| formula | space group | functional | result |
|---|---|---|---|
| Nb3Fe2 | P4/mmm, No. 123 | r²SCAN | ħω_p 4.57 eV; RMS Fermi velocity 3.92 ×10⁵ m/s; product of resistivity and mean free path 10.5 ×10⁻¹⁶ Ω m²; plasma frequency along the direction where it is lowest 3.43 eV; Drude plasma energy (maximum over directions) 5.05 eV; ρλ product along the best axis 8.61 ×10⁻¹⁶ Ω m² |
| NdRhGe | Pnma | r²SCAN | ħω_p 2.63 eV; RMS Fermi velocity 2.98 ×10⁵ m/s; product of resistivity and mean free path 23.0 ×10⁻¹⁶ Ω m²; plasma frequency along the direction where it is lowest 2.41 eV; Drude plasma energy (maximum over directions) 2.87 eV; ρλ product along the best axis 21.2 ×10⁻¹⁶ Ω m² |
| La2NiIr3Ga4 | P-4m2, No. 115 | r²SCAN | ħω_p 3.94 eV; RMS Fermi velocity 4.52 ×10⁵ m/s; product of resistivity and mean free path 14.8 ×10⁻¹⁶ Ω m²; plasma frequency along the direction where it is lowest 2.87 eV; Drude plasma energy (maximum over directions) 4.38 eV; ρλ product along the best axis 11.8 ×10⁻¹⁶ Ω m² |
| Ag5SnSe5 | C2/m, No. 12 | r²SCAN | ħω_p 3.31 eV; RMS Fermi velocity 4.85 ×10⁵ m/s; product of resistivity and mean free path 22.8 ×10⁻¹⁶ Ω m²; plasma frequency along the direction where it is lowest 2.16 eV; Drude plasma energy (maximum over directions) 4.09 eV; ρλ product along the best axis 15.3 ×10⁻¹⁶ Ω m² |
| BaGaF6 | R-3m | r²SCAN | ħω_p 0.84 eV; RMS Fermi velocity 0.85 ×10⁵ m/s; product of resistivity and mean free path 75.3 ×10⁻¹⁶ Ω m²; plasma frequency along the direction where it is lowest 0.34 eV; Drude plasma energy (maximum over directions) 1.00 eV; ρλ product along the best axis 54.5 ×10⁻¹⁶ Ω m² |
| LaSc2Zn6 | P6/mmm, No. 191 | r²SCAN | ħω_p 4.04 eV; RMS Fermi velocity 4.43 ×10⁵ m/s; product of resistivity and mean free path 14.8 ×10⁻¹⁶ Ω m²; plasma frequency along the direction where it is lowest 3.25 eV; Drude plasma energy (maximum over directions) 5.28 eV; ρλ product along the best axis 9.36 ×10⁻¹⁶ Ω m² |
| TiW2Se2S4 | P3m1, No. 156 | r2SCAN+rVV10 | ħω_p 0.58 eV; RMS Fermi velocity 1.87 ×10⁵ m/s; product of resistivity and mean free path 306 ×10⁻¹⁶ Ω m²; plasma frequency along the direction where it is lowest 0.31 eV; Drude plasma energy (maximum over directions) 0.67 eV; ρλ product along the best axis 226 ×10⁻¹⁶ Ω m² |
| La8Zn2Sn | C2/m, No. 12 | r²SCAN | ħω_p 2.43 eV; RMS Fermi velocity 2.77 ×10⁵ m/s; product of resistivity and mean free path 24.5 ×10⁻¹⁶ Ω m²; plasma frequency along the direction where it is lowest 2.01 eV; Drude plasma energy (maximum over directions) 2.74 eV; ρλ product along the best axis 18.9 ×10⁻¹⁶ Ω m² |
| Sc3In2Te6 | C2/m, No. 12 | r2SCAN+rVV10 | ħω_p 2.07 eV; RMS Fermi velocity 4.17 ×10⁵ m/s; product of resistivity and mean free path 50.6 ×10⁻¹⁶ Ω m²; plasma frequency along the direction where it is lowest 1.84 eV; Drude plasma energy (maximum over directions) 2.29 eV; ρλ product along the best axis 41.6 ×10⁻¹⁶ Ω m² |
| ScTiGe | P-62m | r²SCAN | ħω_p 1.08 eV; RMS Fermi velocity 1.28 ×10⁵ m/s; product of resistivity and mean free path 59.3 ×10⁻¹⁶ Ω m²; plasma frequency along the direction where it is lowest 1.04 eV; Drude plasma energy (maximum over directions) 1.10 eV; ρλ product along the best axis 52.3 ×10⁻¹⁶ Ω m² |
| HoHg3 | P63/mmc, No. 194 | r²SCAN | ħω_p 5.29 eV; RMS Fermi velocity 7.56 ×10⁵ m/s; product of resistivity and mean free path 13.9 ×10⁻¹⁶ Ω m²; plasma frequency along the direction where it is lowest 5.05 eV; Drude plasma energy (maximum over directions) 5.41 eV; ρλ product along the best axis 13.4 ×10⁻¹⁶ Ω m² |
| CoPt | Pmma | r²SCAN | ħω_p 6.06 eV; RMS Fermi velocity 5.43 ×10⁵ m/s; product of resistivity and mean free path 9.42 ×10⁻¹⁶ Ω m²; plasma frequency along the direction where it is lowest 5.59 eV; Drude plasma energy (maximum over directions) 6.36 eV; ρλ product along the best axis 8.42 ×10⁻¹⁶ Ω m² |
| La4NiSn2 | P21/m, No. 11 | r²SCAN | ħω_p 1.58 eV; RMS Fermi velocity 2.30 ×10⁵ m/s; product of resistivity and mean free path 49.0 ×10⁻¹⁶ Ω m²; plasma frequency along the direction where it is lowest 1.38 eV; Drude plasma energy (maximum over directions) 1.79 eV; ρλ product along the best axis 39.0 ×10⁻¹⁶ Ω m² |
| HfNbNi2Si4 | P4mm, No. 99 | r²SCAN | ħω_p 2.69 eV; RMS Fermi velocity 3.59 ×10⁵ m/s; product of resistivity and mean free path 26.3 ×10⁻¹⁶ Ω m²; plasma frequency along the direction where it is lowest 2.24 eV; Drude plasma energy (maximum over directions) 2.88 eV; ρλ product along the best axis 23.1 ×10⁻¹⁶ Ω m² |
| MgRhGe | I4/mmm | r²SCAN | ħω_p 4.66 eV; RMS Fermi velocity 8.18 ×10⁵ m/s; product of resistivity and mean free path 19.1 ×10⁻¹⁶ Ω m²; plasma frequency along the direction where it is lowest 3.96 eV; Drude plasma energy (maximum over directions) 4.98 eV; ρλ product along the best axis 17.5 ×10⁻¹⁶ Ω m² |
| Sr2CaAg3 | P-3m1, No. 164 | r²SCAN | ħω_p 4.94 eV; RMS Fermi velocity 5.85 ×10⁵ m/s; product of resistivity and mean free path 12.9 ×10⁻¹⁶ Ω m²; plasma frequency along the direction where it is lowest 4.92 eV; Drude plasma energy (maximum over directions) 4.97 eV; ρλ product along the best axis 12.7 ×10⁻¹⁶ Ω m² |
| YNiP2 | I-4m2, No. 119 | r²SCAN | ħω_p 4.49 eV; RMS Fermi velocity 6.38 ×10⁵ m/s; product of resistivity and mean free path 16.0 ×10⁻¹⁶ Ω m²; plasma frequency along the direction where it is lowest 4.44 eV; Drude plasma energy (maximum over directions) 4.59 eV; ρλ product along the best axis 13.9 ×10⁻¹⁶ Ω m² |
| MnGeO | Pmn21 | r²SCAN | ħω_p 4.10 eV; RMS Fermi velocity 6.79 ×10⁵ m/s; product of resistivity and mean free path 21.0 ×10⁻¹⁶ Ω m²; plasma frequency along the direction where it is lowest 1.97 eV; Drude plasma energy (maximum over directions) 6.08 eV; ρλ product along the best axis 9.99 ×10⁻¹⁶ Ω m² |
| YAu6Zn6 | P6/mmm | r²SCAN | ħω_p 4.72 eV; RMS Fermi velocity 7.92 ×10⁵ m/s; product of resistivity and mean free path 18.5 ×10⁻¹⁶ Ω m²; plasma frequency along the direction where it is lowest 4.44 eV; Drude plasma energy (maximum over directions) 5.22 eV; ρλ product along the best axis 16.4 ×10⁻¹⁶ Ω m² |
| Fe4Ni7Rh | P-1, No. 2 | r²SCAN | ħω_p 4.94 eV; RMS Fermi velocity 3.92 ×10⁵ m/s; product of resistivity and mean free path 12.2 ×10⁻¹⁶ Ω m²; plasma frequency along the direction where it is lowest 4.74 eV; Drude plasma energy (maximum over directions) 5.26 eV; ρλ product along the best axis 11.6 ×10⁻¹⁶ Ω m² |
| V5Si3B | P63/mcm | r²SCAN | ħω_p 2.93 eV; RMS Fermi velocity 2.61 ×10⁵ m/s; product of resistivity and mean free path 16.0 ×10⁻¹⁶ Ω m²; plasma frequency along the direction where it is lowest 2.73 eV; Drude plasma energy (maximum over directions) 3.28 eV; ρλ product along the best axis 13.4 ×10⁻¹⁶ Ω m² |
| Ba2In4Ga3Bi | P-4m2, No. 115 | r²SCAN | ħω_p 4.23 eV; RMS Fermi velocity 8.12 ×10⁵ m/s; product of resistivity and mean free path 24.5 ×10⁻¹⁶ Ω m²; plasma frequency along the direction where it is lowest 1.36 eV; Drude plasma energy (maximum over directions) 5.10 eV; ρλ product along the best axis 17.3 ×10⁻¹⁶ Ω m² |
| Sc4GaGeN2 | P-6m2, No. 187 | r²SCAN | ħω_p 3.92 eV; RMS Fermi velocity 4.65 ×10⁵ m/s; product of resistivity and mean free path 15.7 ×10⁻¹⁶ Ω m²; plasma frequency along the direction where it is lowest 1.32 eV; Drude plasma energy (maximum over directions) 4.71 eV; ρλ product along the best axis 11.1 ×10⁻¹⁶ Ω m² |
| MgHfPtCu | F-43m | r²SCAN | ħω_p 5.31 eV; RMS Fermi velocity 5.88 ×10⁵ m/s; product of resistivity and mean free path 10.5 ×10⁻¹⁶ Ω m² |